[DFT-r2SCAN] ZrSi2 (space group Cmcm), interstitial Zr (remark: not checked against measurements; a lower path may exist; the path runs obliquely to this direction): activation volume of migration along the c axis = -7.6 Å^3, Vineyard prefactor of the jump rate, c-axis hop = 70 THz, unstable-mode frequency (magnitude) at the saddle point for diffusion along [001] = 2.6 THz